First-principles data

[r²SCAN] Hg3MoN4 [Pmn21] (remark: without LO-TO splitting): ω_max(Γ) = 822 cm⁻¹
[HSE] Cd3HgZn2Te6 [P3m1], at 1 GPa: cell volume per atom = 32.5 Å3/atom
[BEEF-vdW] CaLa2Ga3 [P4/mmm]: cell volume per atom = 26.6 Å3/atom
[r²SCAN] rhombohedral MgGeSe2 [R-3m, No. 166]: E_form = -0.75 eV per atom
[r²SCAN] La3Ga2 [I4/mmm], -1.5% biaxial strain in the (001) plane: lattice constant a = 3.801 angstrom, c-axis length = 19.51 angstrom, ρ = 6.553 g cm⁻³, nearest-neighbor distance averaged over all atoms = 3.211 angstrom, minimum first-shell coordination distance d_min of La = 3.185 angstrom, longest La bond length in the first coordination shell = 4.163 angstrom
[r²SCAN0] SrThF6 [R-3]: cell volume per atom = 25.1 Å3/atom
[MACE-MPA-0 (machine-learned potential)] orthorhombic GaAlSrSe4 [Ama2, No. 40]: lowest zone-center optical phonon frequency (negative if imaginary) = 41.62 cm⁻¹
[SevenNet-0 (machine-learned potential)] rhombohedral VTiC [R-3m, No. 166]: lowest zone-center optical phonon frequency (negative if imaginary) = 80.44 cm⁻¹
[GGA-PBEsol] tetragonal Ag2ScSi2 [I4/mmm, No. 139]: lowest zone-center optical phonon frequency (negative if imaginary) = 81.69 cm⁻¹
[GGA-PBEsol] tetragonal Co2NbTaSi2 [P-4m2, No. 115], biaxial ε_∥ = +0.75%, (001) plane: cell volume per atom = 14.6 Å3/atom
[r²SCAN] orthorhombic AlZnLa [Ima2, No. 46]: calculated energy gap = 0.00 eV
[rigid-ion Morse (force field)] monoclinic Sc2SiGeO7 [Cm, No. 8]: cell volume per atom = 12.1 Å3/atom
[SevenNet-l3i5 (machine-learned potential)] orthorhombic NaCs5H4F2 [Cmmm, No. 65]: Hill shear modulus = 7.81 GPa, modulus of elasticity (Hill average) = 18.81 GPa, maximum zone-centre phonon frequency ω_max of the modelled cell = 661.4 cm⁻¹, Poisson's ratio ν_H in the Hill approximation = 0.205, v_L (polycrystal) = 2.469 km s⁻¹, polycrystalline transverse sound velocity = 1.504 km s⁻¹
[SOGGA] trigonal Zn2SiO4 [P-3m1, No. 164]: CBM effective mass = 0.31 m0
[DFT-LDA] hexagonal V2ScB6 [P6/mmm, No. 191] (remark: doubtful: it includes the strain energy of another functional's geometry): E_form = -0.86 eV per atom
[MACE-MPA-0 (machine-learned potential)] monoclinic AlIn4Ir4B [C2/m, No. 12]: bulk modulus B = 141 GPa
[PET-MAD-S 1.6 (machine-learned potential)] CaLuSeS [R3m]: cell volume per atom = 22.4 Å3/atom
[PET-OMat-S (machine-learned potential)] triclinic Ba2SbAs3Bi2 [P1, No. 1]: Hill shear modulus = 10.86 GPa, modulus of elasticity (Hill average) = 28.45 GPa, maximum zone-centre phonon frequency ω_max of the modelled cell = 210.9 cm⁻¹, ΔE_mix vs. C2/m BaAs2Bi and C2/m BaSb2Bi = 2.506 meV atom⁻¹, Poisson's ratio ν_H in the Hill approximation = 0.310, v_L (polycrystal) = 2.506 km s⁻¹
[HSE] tetragonal Sn2PtFeNb2 [I-42d, No. 122]: lattice constant a = 6.084 angstrom, c-axis length = 12.06 angstrom, ρ = 10.04 g cm⁻³, nearest-neighbor distance averaged over all atoms = 2.588 angstrom, minimum first-shell coordination distance d_min of Sn = 2.592 angstrom, longest Sn bond length in the first coordination shell = 3.220 angstrom
[N12] rhombohedral Al2B4N5Sb [R3, No. 146]: cell volume per atom = 9.5 Å3/atom
[DD-r²SCANH] monoclinic Sn2Ge3S2Te3 [Cm, No. 8], ε = +1% along [100], all other strain components zero (remark: doubtful: the k-points may have missed a band edge, or a crossing of bands): calculated energy gap = 0.77 eV
[HSE] BaPtZn [P63/mmc], +1% uniaxial strain along [11-20]: DOS near E_F (about ±0.2 eV) = 0.359 states/eV per atom, strain energy E_s = 0.504 meV atom⁻¹, σ_uniaxial (tensile > 0) = 0.634 GPa
[M06-2X] orthorhombic Al4P2AsSb [Amm2, No. 38]: calculated smallest direct gap = 3.457 eV
[r²SCANh] monoclinic In2Si2O7 [C2/m, No. 12], uniaxial [010] strain of -0.8% (remark: doubtful: the step to a band edge, which was taken from another method's bands, may not hold here): calculated energy gap = 4.59 eV